Calculated properties

With HISS, we obtain for Rh on Hf's site in monoclinic HfO2 in P21/c (net spin 1 μB at charge -2 and 0 μB at charge -3, in a metastable form at charge -2) (remark: the host also self-traps holes; such values missed their lab check) a vertical emission energy for radiative hole capture at charge state -3 of 4.00 eV and a vertical absorption energy for exciting a valence band electron to the defect at charge -2 of 6.00 eV.